Task: estimate the HSE result for Hf2Ga2C (space group R-3m).
Answer: formation energy -0.63 eV per atom

Task: estimate the PET-OMat-S (machine-learned potential) result for Nb3TiC2N2 (space group P3m1).
Answer: formation energy -0.89 eV per atom

Q: What does MS-PBEl give for Ga2Al6N4Sb3As (space group Cm) (remark: doubtful: it includes the strain energy of another functional's geometry)?
A: The formation energy is -0.30 eV per atom.

Task: estimate the optB86b-vdW result for Sc5AuAg4 (space group P4/mmm) (remark: doubtful: it includes the strain energy of another functional's geometry).
Answer: formation energy -0.41 eV per atom

Q: What does r²SCAN give for Mo4Al3 (space group Fmmm)?
A: The formation energy is -0.13 eV per atom.

Q: What does PET-OMat-S (machine-learned potential) give for Mo2NiCuAl4 (space group Amm2)?
A: The formation energy is -0.23 eV per atom.

Task: estimate the r²SCAN result for NiAg2Cu2Ir2 (space group P1) (P1 ordering, 46% unlike pairs).
Answer: formation energy 0.25 eV per atom

Task: estimate the rev-vdW-DF2 result for TiHf2S3Se3 (space group R3).
Answer: formation energy -1.45 eV per atom